Calculated properties

GGA-PBEsol run on tetragonal Mn-Au-Al compound Mn4AuAl5 (space group P4/mmm) finished: computed energy gap = 0.00 eV
TM run on MgAg3 (space group Pmmn) finished: computed energy gap = 0.00 eV
HISS run on Zr4HfAlN6 (space group C2/m), +1% biaxial strain in the (001) plane, other dimensions held finished: computed energy gap = 0.00 eV
TASK run on monoclinic barium scandium silver selenide BaScAgSe3 (space group P2_1/m), +0.8% biaxial strain in the (001) plane finished: computed energy gap = 1.50 eV
HSE06 hybrid DFT run on monoclinic Sn4Mg3GeO8 (space group Pm), at 1.5 GPa finished: computed energy gap = 1.00 eV
HSE06 hybrid DFT run on cubic Ti-Co-Ni-Al compound TiCoNiAl (space group F-43m) finished: computed energy gap = 0.00 eV
r2SCAN meta-GGA run on tetragonal Zn4O3S (space group I-42m), -0.8% uniaxial strain along [110] finished: computed energy gap = 1.31 eV
HSE06@PBE run on orthorhombic potassium sodium tantalum oxide KNaTa2O6 (space group Amm2), +3% biaxial strain in the (100) plane, other dimensions held finished: computed energy gap = 4.28 eV